tetragonal HfNi5P (space group P4/mmm, No. 123) was studied in DFT-r2SCAN, where its mean Bader charge (Hf) equals 1.62 e, its mean Bader charge (Ni) equals -0.24 e and its mean Bader charge (P) equals -0.39 e.
orthorhombic Y3MgAgAu2In2 (space group Amm2, No. 38) was studied in DFT-r2SCAN, where its mean Bader charge (Y) equals 1.70 e, its mean Bader charge (Mg) equals 1.42 e, its mean Bader charge (Ag) equals -1.56 e, its mean Bader charge (Au) equals -2.13 e and its mean Bader charge (In) equals -0.35 e.
Within DFT-r2SCAN, Ag2TeSeS2 (space group Cc) is found to have a mean Bader charge (Ag) of 0.42 e, a mean Bader charge (Te) of 1.07 e, a mean Bader charge (Se) of -0.54 e and a mean Bader charge (S) of -0.68 e.
Within DFT-r2SCAN, triclinic MgCdS2 (space group P1, No. 1) is found to have a mean Bader charge (Mg) of 1.68 e, a mean Bader charge (Cd) of 0.94 e and a mean Bader charge (S) of -1.31 e.
Within DFT-r2SCAN, Sc3Zr2Fe2 (space group C2/m) is found to have a mean Bader charge (Sc) of 1.19 e, a mean Bader charge (Zr) of 0.40 e and a mean Bader charge (Fe) of -2.19 e.
rhombohedral Sc3Co7Ni2 (space group R-3m, No. 166) was studied in DFT-r2SCAN, where its mean Bader charge (Sc) equals 1.54 e, its mean Bader charge (Co) equals -0.52 e and its mean Bader charge (Ni) equals -0.49 e.
Within DFT-r2SCAN, monoclinic Ba3Ga2 (space group C2/c, No. 15) is found to have a mean Bader charge (Ba) of 0.98 e and a mean Bader charge (Ga) of -1.48 e.
monoclinic Ni3Pt4Ga2 (space group C2/m, No. 12) was studied in DFT-r2SCAN, where its mean Bader charge (Ni) equals 0.26 e, its mean Bader charge (Pt) equals -0.62 e and its mean Bader charge (Ga) equals 0.84 e.
Within DFT-r2SCAN, hexagonal Ti6Sn2As (space group P-62m, No. 189) is found to have a mean Bader charge (Ti) of 0.98 e, a mean Bader charge (Sn) of -1.80 e and a mean Bader charge (As) of -2.26 e.
Within DFT-r2SCAN, GdPb3 (space group Pm-3m) is found to have a mean Bader charge (Gd) of 1.41 e and a mean Bader charge (Pb) of -0.47 e.
Within r²SCAN+rVV10, monoclinic La6P3Se2S (space group C2/m, No. 12) is found to have a mean Bader charge (La) of 1.64 e, a mean Bader charge (P) of -1.84 e, a mean Bader charge (Se) of -1.42 e and a mean Bader charge (S) of -1.48 e.
triclinic C14H12N2O4SZn (space group P-1, No. 2) was studied in r²SCAN+rVV10, where its mean Bader charge (N) equals -1.36 e, its mean Bader charge (H) equals 0.09 e, its mean Bader charge (Zn) equals 1.33 e, its mean Bader charge (C) equals 0.14 e, its mean Bader charge (O) equals -1.41 e and its mean Bader charge (S) equals 4.04 e.